Relaxed structures from a DFT study of Me-amd adsorbed on Ru(10-15) precovered with 17.7 Si per nm²

They can include metastable forms and reference structures, such as a clean host or a free molecule. Learned potentials proposed many of the starting structures, and made any amorphous part.

A slab (Ru100Si30), relaxed in rev-vdW-DF2 with the first 50 atoms held:
130
Lattice="14.2115 0 0 -6.4626 11.9131 0 0 0 25" pbc="T T F"
Ru 7.378 0.919 6
Ru 6.086 3.301 6
Ru 4.793 5.684 6
Ru 3.501 8.067 6
Ru 2.208 10.449 6
Ru 0.273 0.148 6.134
Ru -1.02 2.53 6.134
Ru -2.312 4.913 6.134
Ru -3.605 7.296 6.134
Ru -4.897 9.678 6.134
Ru 4.793 1.058 6.803
Ru 3.501 3.441 6.803
Ru 2.208 5.824 6.803
Ru 0.916 8.206 6.803
Ru -0.377 10.589 6.803
Ru 11.899 0.287 6.937
Ru 10.607 2.67 6.937
Ru 9.314 5.053 6.937
Ru 8.022 7.435 6.937
Ru 6.729 9.818 6.937
Ru 2.208 1.198 7.607
Ru 0.916 3.581 7.607
Ru -0.377 5.963 7.607
Ru -1.669 8.346 7.607
Ru -2.962 10.729 7.607
Ru 9.314 0.427 7.741
Ru 8.022 2.81 7.741
Ru 6.729 5.192 7.741
Ru 5.437 7.575 7.741
Ru 4.144 9.957 7.741
Ru -0.377 1.338 8.411
Ru -1.669 3.72 8.411
Ru -2.962 6.103 8.411
Ru -4.254 8.485 8.411
Ru -5.547 10.868 8.411
Ru 6.729 0.567 8.544
Ru 5.437 2.949 8.544
Ru 4.144 5.332 8.544
Ru 2.852 7.714 8.544
Ru 1.559 10.097 8.544
Ru 11.25 1.477 9.214
Ru 9.957 3.86 9.214
Ru 8.665 6.242 9.214
Ru 7.372 8.625 9.214
Ru 6.08 11.008 9.214
Ru 4.144 0.706 9.348
Ru 2.852 3.089 9.348
Ru 1.559 5.471 9.348
Ru 0.267 7.854 9.348
Ru -1.026 10.237 9.348
Ru 8.63 1.599 10.021
Ru 7.353 3.98 9.999
Ru 6.046 6.365 9.996
Ru 4.755 8.763 9.994
Ru 3.473 11.13 10.006
Ru 1.558 0.839 10.133
Ru 0.277 3.23 10.134
Ru -1.026 5.616 10.136
Ru -2.317 7.987 10.13
Ru -3.618 10.382 10.141
Ru 6.085 1.739 10.826
Ru 4.778 4.141 10.811
Ru 3.478 6.518 10.842
Ru 2.198 8.905 10.817
Ru 0.909 11.293 10.845
Ru 9.299 8.117 10.947
Ru 13.184 0.96 10.97
Ru 11.878 3.378 10.953
Ru 10.586 5.745 10.966
Ru 7.993 10.526 10.971
Ru 3.482 1.891 11.563
Ru 2.217 4.282 11.578
Ru 0.903 6.644 11.576
Ru 6.682 8.25 11.637
Ru -0.4 9.043 11.56
Ru -1.692 11.413 11.568
Ru 10.56 1.113 11.662
Ru 9.292 3.489 11.676
Ru 7.977 5.879 11.657
Ru 5.419 10.646 11.7
Ru -2.974 9.173 12.441
Ru 0.906 2.028 12.453
Ru -0.39 4.422 12.455
Ru -1.688 6.801 12.501
Ru -4.272 11.57 12.523
Ru 6.718 3.64 12.639
Ru 5.455 6.047 12.646
Ru 4.14 8.421 12.649
Ru 8.018 1.274 12.74
Ru 2.878 10.788 12.694
Ru 12.487 2.171 13.211
Ru 8.574 9.253 13.208
Ru 11.217 4.555 13.328
Ru 9.853 6.918 13.291
Ru 5.365 1.361 13.389
Ru 4.127 3.787 13.412
Ru 1.49 8.516 13.366
Ru 0.194 10.898 13.439
Ru 7.322 11.692 13.44
Ru 2.823 6.125 13.586
Si 11.315 0.069 13.739
Si 8.79 4.726 13.712
Si 10.114 2.411 13.776
Si 7.407 7.153 13.805
Si 6.201 9.444 13.779
Si 2.87 1.596 13.925
Si 1.606 3.948 13.907
Si -1.012 8.703 13.946
Si -2.35 11.048 13.94
Si 0.289 6.29 13.955
Si 6.25 4.907 14.714
Si 4.72 7.277 14.734
Si 0.144 1.899 14.769
Si 6.852 2.482 14.808
Si -1.032 3.98 14.819
Si -2.466 6.639 14.846
Si -3.716 8.776 14.771
Si 3.243 9.382 14.808
Si -4.904 10.9 14.804
Si 2.021 11.607 14.78
Si 4.317 2.404 15.642
Si 3.945 5.01 15.629
Si 1.78 7.191 15.639
Si 0.618 9.561 15.632
Si 5.8 10.9 15.603
Si -0.904 11.883 15.608
Si 8.37 5.964 15.717
Si 8.933 1.801 15.762
Si 11.28 4.679 16.022
Si 0.093 0.076 16.249

A slab (C4H9N2Ru100Si30), relaxed in rev-vdW-DF2 with the first 50 atoms held:
145
Lattice="14.2115 0 0 -6.4626 11.9131 0 0 0 27.5" pbc="T T F"
Ru 7.378 0.919 6
Ru 6.086 3.301 6
Ru 4.793 5.684 6
Ru 3.501 8.067 6
Ru 2.208 10.449 6
Ru 0.273 0.148 6.134
Ru -1.02 2.53 6.134
Ru -2.312 4.913 6.134
Ru -3.605 7.296 6.134
Ru -4.897 9.678 6.134
Ru 4.793 1.058 6.803
Ru 3.501 3.441 6.803
Ru 2.208 5.824 6.803
Ru 0.916 8.206 6.803
Ru -0.377 10.589 6.803
Ru 11.899 0.287 6.937
Ru 10.607 2.67 6.937
Ru 9.314 5.053 6.937
Ru 8.022 7.435 6.937
Ru 6.729 9.818 6.937
Ru 2.208 1.198 7.607
Ru 0.916 3.581 7.607
Ru -0.377 5.963 7.607
Ru -1.669 8.346 7.607
Ru -2.962 10.729 7.607
Ru 9.314 0.427 7.741
Ru 8.022 2.81 7.741
Ru 6.729 5.192 7.741
Ru 5.437 7.575 7.741
Ru 4.144 9.957 7.741
Ru -0.377 1.338 8.41
Ru -1.669 3.72 8.41
Ru -2.962 6.103 8.41
Ru -4.254 8.485 8.41
Ru -5.547 10.868 8.41
Ru 6.729 0.567 8.544
Ru 5.437 2.949 8.544
Ru 4.144 5.332 8.544
Ru 2.852 7.714 8.544
Ru 1.559 10.097 8.544
Ru 11.25 1.477 9.214
Ru 9.957 3.86 9.214
Ru 8.665 6.242 9.214
Ru 7.372 8.625 9.214
Ru 6.08 11.008 9.214
Ru 4.144 0.706 9.348
Ru 2.852 3.089 9.348
Ru 1.559 5.471 9.348
Ru 0.267 7.854 9.348
Ru -1.026 10.237 9.348
Ru 8.631 1.606 9.995
Ru 7.353 3.982 10.004
Ru 6.053 6.361 9.991
Ru 4.749 8.764 9.998
Ru 3.478 11.13 10
Ru 1.558 0.835 10.132
Ru 0.275 3.225 10.127
Ru -1.014 5.619 10.121
Ru -2.307 7.993 10.128
Ru -3.615 10.38 10.137
Ru 6.071 1.742 10.82
Ru 4.777 4.137 10.81
Ru 2.184 8.886 10.85
Ru 0.907 11.28 10.827
Ru 11.875 3.379 10.947
Ru 3.48 6.534 10.851
Ru 9.292 8.113 10.95
Ru 13.18 0.959 10.97
Ru 10.581 5.752 10.962
Ru 7.988 10.527 10.967
Ru 3.495 1.881 11.563
Ru 2.209 4.271 11.565
Ru 0.929 6.669 11.578
Ru 6.668 8.248 11.64
Ru -0.374 9.051 11.581
Ru -1.689 11.424 11.58
Ru 10.548 1.12 11.667
Ru 9.297 3.485 11.68
Ru 7.984 5.874 11.66
Ru 5.417 10.647 11.698
Ru 0.9 2.023 12.445
Ru -0.387 4.421 12.42
Ru -1.692 6.792 12.449
Ru -2.984 9.162 12.429
Ru -4.276 11.563 12.513
Ru 7.995 1.257 12.604
Ru 5.45 6.029 12.628
Ru 6.733 3.658 12.684
Ru 4.146 8.428 12.71
Ru 2.87 10.818 12.676
Ru 12.495 2.189 13.207
Ru 8.565 9.266 13.207
Ru 11.26 4.582 13.308
Ru 9.873 6.932 13.32
Ru 4.119 3.738 13.358
Ru 0.229 10.928 13.427
Ru 5.392 1.366 13.507
Ru 7.309 11.697 13.451
Si 11.322 0.103 13.732
Si 8.842 4.728 13.704
Ru 2.855 6.059 13.694
Si 10.122 2.44 13.81
Si 7.441 7.162 13.773
Ru 1.384 8.505 13.754
Si 6.199 9.453 13.778
Si 2.821 1.558 13.916
Si 1.59 3.949 13.905
Si 0.34 6.295 13.906
Si -1.025 8.693 13.937
Si -2.346 11.003 13.903
Si 7.149 2.395 14.689
Si 6.399 4.965 14.72
Si 4.872 7.309 14.723
Si 2.132 11.892 14.697
Si 0.142 1.928 14.768
Si -0.989 4.045 14.8
Si -2.387 6.71 14.831
Si -3.72 8.796 14.775
Si 3.368 9.622 14.793
Si -4.915 10.915 14.801
Si 4.129 4.958 15.423
Si 2.503 7.432 15.529
Si 4.276 2.284 15.593
Si 5.762 10.912 15.612
Si -1.023 11.789 15.64
Si 8.487 6.005 15.701
Si 0.864 10.073 15.711
Si 11.274 4.721 15.948
Si 9.15 1.957 15.968
Si 0.079 0.094 16.254
H 0.146 7.782 16.916
N 1.909 6.65 17.071
N 3.736 5.182 17.206
H 5.673 4.5 17.621
H -0.094 6.152 17.584
C 0.578 7.025 17.581
C 2.607 5.708 17.724
C 4.702 4.556 18.132
H 4.41 3.532 18.41
H 0.643 7.456 18.591
H 1.057 4.895 18.945
H 4.823 5.18 19.028
C 2.098 5.234 19.054
H 2.686 4.401 19.443
H 2.096 6.049 19.794

A slab (C4H9N2Ru100Si30), relaxed in rev-vdW-DF2 with the first 50 atoms held:
145
Lattice="14.2115 0 0 -6.4626 11.9131 0 0 0 27.5" pbc="T T F"
Ru 7.378 0.919 6
Ru 6.086 3.301 6
Ru 4.793 5.684 6
Ru 3.501 8.067 6
Ru 2.208 10.449 6
Ru 0.273 0.148 6.134
Ru -1.02 2.53 6.134
Ru -2.312 4.913 6.134
Ru -3.605 7.296 6.134
Ru -4.897 9.678 6.134
Ru 4.793 1.058 6.803
Ru 3.501 3.441 6.803
Ru 2.208 5.824 6.803
Ru 0.916 8.206 6.803
Ru -0.377 10.589 6.803
Ru 11.899 0.287 6.937
Ru 10.607 2.67 6.937
Ru 9.314 5.053 6.937
Ru 8.022 7.435 6.937
Ru 6.729 9.818 6.937
Ru 2.208 1.198 7.607
Ru 0.916 3.581 7.607
Ru -0.377 5.963 7.607
Ru -1.669 8.346 7.607
Ru -2.962 10.729 7.607
Ru 9.314 0.427 7.741
Ru 8.022 2.81 7.741
Ru 6.729 5.192 7.741
Ru 5.437 7.575 7.741
Ru 4.144 9.957 7.741
Ru -0.377 1.338 8.41
Ru -1.669 3.72 8.41
Ru -2.962 6.103 8.41
Ru -4.254 8.485 8.41
Ru -5.547 10.868 8.41
Ru 6.729 0.567 8.544
Ru 5.437 2.949 8.544
Ru 4.144 5.332 8.544
Ru 2.852 7.714 8.544
Ru 1.559 10.097 8.544
Ru 11.25 1.477 9.214
Ru 9.957 3.86 9.214
Ru 8.665 6.242 9.214
Ru 7.372 8.625 9.214
Ru 6.08 11.008 9.214
Ru 4.144 0.706 9.348
Ru 2.852 3.089 9.348
Ru 1.559 5.471 9.348
Ru 0.267 7.854 9.348
Ru -1.026 10.237 9.348
Ru 8.63 1.604 9.983
Ru 7.353 3.99 10.001
Ru 6.045 6.361 9.998
Ru 4.756 8.76 9.995
Ru 3.472 11.126 10.002
Ru 1.551 0.837 10.123
Ru 0.279 3.227 10.122
Ru -1.02 5.616 10.127
Ru -2.305 7.994 10.113
Ru -3.601 10.39 10.125
Ru 6.071 1.74 10.812
Ru 4.774 4.147 10.821
Ru 3.473 6.514 10.849
Ru 0.894 11.272 10.827
Ru 11.866 3.372 10.945
Ru 9.295 8.123 10.938
Ru 2.199 8.909 10.864
Ru 13.175 0.956 10.964
Ru 10.582 5.742 10.955
Ru 7.986 10.52 10.97
Ru 3.486 1.893 11.547
Ru 2.228 4.277 11.581
Ru 0.913 6.655 11.588
Ru 6.688 8.238 11.64
Ru -0.361 9.059 11.58
Ru -1.652 11.432 11.603
Ru 10.543 1.119 11.655
Ru 9.277 3.479 11.692
Ru 7.974 5.879 11.675
Ru 5.413 10.65 11.693
Ru 0.889 2.022 12.437
Ru -0.405 4.386 12.419
Ru -2.969 9.185 12.394
Ru -1.708 6.808 12.466
Ru -4.283 11.545 12.463
Ru 7.991 1.249 12.593
Ru 6.725 3.648 12.649
Ru 5.449 6.059 12.69
Ru 4.149 8.422 12.667
Ru 2.911 10.82 12.747
Ru 12.461 2.169 13.215
Ru 9.911 6.941 13.233
Ru 8.615 9.263 13.221
Ru 11.205 4.568 13.296
Ru 4.133 3.751 13.44
Ru 7.325 11.684 13.45
Ru 5.361 1.397 13.455
Ru 1.514 8.574 13.474
Si 11.328 0.089 13.736
Ru 2.764 6.04 13.732
Si 6.269 9.446 13.716
Si 2.811 1.527 13.828
Si 10.09 2.427 13.824
Si 8.801 4.78 13.751
Si 7.471 7.129 13.821
Si 1.599 3.886 13.904
Si 0.141 6.179 13.88
Si -1.013 8.744 13.91
Ru 0.117 10.902 13.922
Si -2.316 11.074 13.951
Si 7.239 2.4 14.63
Si 8.631 0.12 14.683
Si 6.152 4.882 14.7
Si -3.667 8.808 14.72
Si 0.119 1.902 14.765
Si -1.094 3.97 14.806
Si 4.628 7.191 14.774
Si 3.761 9.606 14.769
Si -4.788 10.935 14.794
Si -2.408 6.747 14.854
Si 1.566 7.148 15.348
Si 1.518 9.789 15.522
Si 5.87 10.875 15.58
Si 5.825 0.56 15.722
Si 3.947 2.245 15.666
Si 3.91 4.804 15.699
Si 8.143 5.827 15.81
Si 11.194 4.748 15.936
Si 9.168 2.048 16.057
Si 0.174 0.076 16.279
H 1.19 5.033 16.954
N 1.162 7.124 17.097
N 1.177 9.451 17.292
H 1.632 11.476 17.599
C 0.88 5.799 17.677
C 0.979 8.237 17.829
H -0.198 5.672 17.86
C 1.218 10.635 18.17
H 0.212 10.927 18.506
H 1.451 5.644 18.603
H 1.876 10.459 19.033
C 0.557 8.098 19.259
H -0.212 7.321 19.354
H 0.155 9.033 19.657
H 1.411 7.792 19.885

A slab (C4H9N2Ru100Si30), relaxed in rev-vdW-DF2 with the first 50 atoms held:
145
Lattice="14.2115 0 0 -6.4626 11.9131 0 0 0 27.5" pbc="T T F"
Ru 7.378 0.919 6
Ru 6.086 3.301 6
Ru 4.793 5.684 6
Ru 3.501 8.067 6
Ru 2.208 10.449 6
Ru 0.273 0.148 6.134
Ru -1.02 2.53 6.134
Ru -2.312 4.913 6.134
Ru -3.605 7.296 6.134
Ru -4.897 9.678 6.134
Ru 4.793 1.058 6.803
Ru 3.501 3.441 6.803
Ru 2.208 5.824 6.803
Ru 0.916 8.206 6.803
Ru -0.377 10.589 6.803
Ru 11.899 0.287 6.937
Ru 10.607 2.67 6.937
Ru 9.314 5.053 6.937
Ru 8.022 7.435 6.937
Ru 6.729 9.818 6.937
Ru 2.208 1.198 7.607
Ru 0.916 3.581 7.607
Ru -0.377 5.963 7.607
Ru -1.669 8.346 7.607
Ru -2.962 10.729 7.607
Ru 9.314 0.427 7.741
Ru 8.022 2.81 7.741
Ru 6.729 5.192 7.741
Ru 5.437 7.575 7.741
Ru 4.144 9.957 7.741
Ru -0.377 1.338 8.41
Ru -1.669 3.72 8.41
Ru -2.962 6.103 8.41
Ru -4.254 8.485 8.41
Ru -5.547 10.868 8.41
Ru 6.729 0.567 8.544
Ru 5.437 2.949 8.544
Ru 4.144 5.332 8.544
Ru 2.852 7.714 8.544
Ru 1.559 10.097 8.544
Ru 11.25 1.477 9.214
Ru 9.957 3.86 9.214
Ru 8.665 6.242 9.214
Ru 7.372 8.625 9.214
Ru 6.08 11.008 9.214
Ru 4.144 0.706 9.348
Ru 2.852 3.089 9.348
Ru 1.559 5.471 9.348
Ru 0.267 7.854 9.348
Ru -1.026 10.237 9.348
Ru 8.631 1.606 9.994
Ru 7.353 3.982 10.004
Ru 6.053 6.361 9.991
Ru 4.749 8.764 9.998
Ru 3.478 11.13 9.999
Ru 1.558 0.835 10.133
Ru 0.275 3.225 10.127
Ru -1.014 5.619 10.122
Ru -2.307 7.993 10.128
Ru -3.615 10.38 10.136
Ru 6.071 1.743 10.82
Ru 4.777 4.137 10.81
Ru 2.184 8.886 10.85
Ru 0.907 11.28 10.827
Ru 11.875 3.378 10.947
Ru 3.48 6.534 10.851
Ru 13.18 0.959 10.97
Ru 10.581 5.752 10.962
Ru 9.292 8.113 10.95
Ru 7.988 10.527 10.967
Ru 3.495 1.881 11.562
Ru 2.209 4.271 11.565
Ru 0.929 6.669 11.578
Ru 6.668 8.248 11.64
Ru -0.374 9.051 11.581
Ru -1.689 11.425 11.58
Ru 10.548 1.12 11.667
Ru 9.296 3.484 11.68
Ru 7.984 5.874 11.66
Ru 5.417 10.647 11.698
Ru 0.9 2.023 12.445
Ru -0.388 4.421 12.42
Ru -1.692 6.792 12.449
Ru -2.984 9.162 12.428
Ru -4.276 11.563 12.515
Ru 7.995 1.256 12.602
Ru 5.45 6.029 12.628
Ru 6.733 3.659 12.686
Ru 4.146 8.428 12.71
Ru 2.87 10.818 12.676
Ru 12.493 2.189 13.206
Ru 8.566 9.266 13.206
Ru 11.259 4.581 13.306
Ru 9.874 6.932 13.32
Ru 4.12 3.738 13.358
Ru 0.229 10.928 13.428
Ru 5.392 1.367 13.509
Ru 7.309 11.697 13.451
Si 11.321 0.103 13.732
Si 8.841 4.727 13.704
Ru 2.855 6.058 13.693
Si 10.121 2.439 13.812
Si 7.441 7.162 13.773
Ru 1.384 8.505 13.755
Si 6.199 9.453 13.778
Si 2.82 1.559 13.914
Si 1.588 3.949 13.905
Si 0.34 6.296 13.905
Si -1.025 8.693 13.936
Si -2.345 11.003 13.904
Si 7.156 2.392 14.686
Si 6.399 4.969 14.72
Si 4.87 7.308 14.723
Si 2.133 11.894 14.696
Si 0.139 1.931 14.768
Si -0.993 4.047 14.801
Si -2.385 6.709 14.833
Si -3.717 8.796 14.774
Si 3.369 9.621 14.794
Si -4.915 10.914 14.802
Si 4.128 4.957 15.422
Si 2.499 7.428 15.529
Si 4.271 2.281 15.593
Si 5.764 10.913 15.612
Si -1.023 11.789 15.641
Si 8.491 6.007 15.7
Si 0.866 10.074 15.711
Si 11.263 4.719 15.943
Si 9.15 1.956 15.973
Si 0.08 0.097 16.253
H 0.149 7.785 16.916
N 1.906 6.644 17.069
N 3.734 5.178 17.206
H 5.672 4.505 17.625
H -0.102 6.15 17.567
C 0.574 7.019 17.577
C 2.603 5.7 17.722
C 4.699 4.552 18.133
H 4.413 3.525 18.404
H 0.636 7.442 18.591
H 1.04 4.919 18.951
H 4.812 5.173 19.032
C 2.092 5.223 19.051
H 2.659 4.366 19.421
H 2.128 6.027 19.803

A slab (Ru100Si30), relaxed in rev-vdW-DF2 with the first 50 atoms held:
130
Lattice="14.2115 0 0 -6.4626 11.9131 0 0 0 27.5" pbc="T T F"
Ru 7.378 0.919 6
Ru 6.086 3.301 6
Ru 4.793 5.684 6
Ru 3.501 8.067 6
Ru 2.208 10.449 6
Ru 0.273 0.148 6.134
Ru -1.02 2.53 6.134
Ru -2.312 4.913 6.134
Ru -3.605 7.296 6.134
Ru -4.897 9.678 6.134
Ru 4.793 1.058 6.803
Ru 3.501 3.441 6.803
Ru 2.208 5.824 6.803
Ru 0.916 8.206 6.803
Ru -0.377 10.589 6.803
Ru 11.899 0.287 6.937
Ru 10.607 2.67 6.937
Ru 9.314 5.053 6.937
Ru 8.022 7.435 6.937
Ru 6.729 9.818 6.937
Ru 2.208 1.198 7.607
Ru 0.916 3.581 7.607
Ru -0.377 5.963 7.607
Ru -1.669 8.346 7.607
Ru -2.962 10.729 7.607
Ru 9.314 0.427 7.741
Ru 8.022 2.81 7.741
Ru 6.729 5.192 7.741
Ru 5.437 7.575 7.741
Ru 4.144 9.957 7.741
Ru -0.377 1.338 8.41
Ru -1.669 3.72 8.41
Ru -2.962 6.103 8.41
Ru -4.254 8.485 8.41
Ru -5.547 10.868 8.41
Ru 6.729 0.567 8.544
Ru 5.437 2.949 8.544
Ru 4.144 5.332 8.544
Ru 2.852 7.714 8.544
Ru 1.559 10.097 8.544
Ru 11.25 1.477 9.214
Ru 9.957 3.86 9.214
Ru 8.665 6.242 9.214
Ru 7.372 8.625 9.214
Ru 6.08 11.008 9.214
Ru 4.144 0.706 9.348
Ru 2.852 3.089 9.348
Ru 1.559 5.471 9.348
Ru 0.267 7.854 9.348
Ru -1.026 10.237 9.348
Ru 8.634 1.604 9.983
Ru 7.351 3.988 10.005
Ru 6.052 6.357 9.996
Ru 4.762 8.759 9.999
Ru 3.473 11.131 10.007
Ru 1.558 0.841 10.129
Ru 0.275 3.231 10.132
Ru -1.031 5.61 10.129
Ru -2.303 7.989 10.12
Ru -3.599 10.391 10.129
Ru 6.071 1.747 10.814
Ru 4.763 4.136 10.834
Ru 3.49 6.518 10.821
Ru 2.201 8.917 10.826
Ru 0.887 11.265 10.834
Ru 10.59 5.731 10.946
Ru 9.293 8.133 10.927
Ru 13.181 0.959 10.967
Ru 11.867 3.375 10.954
Ru 7.99 10.517 10.973
Ru 3.481 1.905 11.573
Ru 2.216 4.277 11.586
Ru 0.892 6.655 11.555
Ru -0.368 9.055 11.578
Ru -1.66 11.429 11.598
Ru 10.548 1.118 11.662
Ru 9.263 3.48 11.705
Ru 7.975 5.871 11.683
Ru 6.693 8.23 11.651
Ru 5.421 10.653 11.692
Ru 0.895 2.028 12.44
Ru -2.963 9.18 12.398
Ru -0.404 4.407 12.456
Ru -1.701 6.791 12.483
Ru -4.277 11.548 12.479
Ru 7.996 1.246 12.584
Ru 6.732 3.639 12.649
Ru 5.442 6.059 12.658
Ru 4.146 8.416 12.667
Ru 2.898 10.814 12.723
Ru 12.462 2.161 13.218
Ru 9.918 6.937 13.177
Ru 8.613 9.241 13.228
Ru 11.173 4.55 13.322
Ru 5.369 1.379 13.435
Ru 2.777 6.153 13.432
Ru 1.521 8.526 13.407
Ru 7.334 11.68 13.428
Ru 4.075 3.777 13.601
Si 11.321 0.063 13.745
Si 6.251 9.446 13.731
Si 10.078 2.401 13.845
Si 8.774 4.803 13.819
Ru 0.128 10.831 13.795
Si 2.808 1.537 13.89
Si 1.584 3.936 13.925
Si 0.237 6.276 13.884
Si 7.496 7.096 13.863
Si -1.006 8.687 13.922
Si -2.317 11.063 13.962
Si 7.227 2.35 14.618
Si 8.543 0.002 14.677
Si 6.005 4.821 14.677
Si 4.597 7.166 14.723
Si -3.656 8.78 14.718
Si 3.44 9.508 14.747
Si 0.133 1.879 14.765
Si -1.07 3.957 14.806
Si -2.479 6.667 14.847
Si -4.788 10.915 14.799
Si 1.559 6.962 15.642
Si 5.819 10.831 15.588
Si 5.782 0.344 15.671
Si 4.077 2.26 15.689
Si 3.499 5.177 15.7
Si 1.227 9.493 15.727
Si 7.875 5.727 15.891
Si 11.281 4.699 16.024
Si 9.121 1.903 16.061
Si 0.119 0.03 16.215
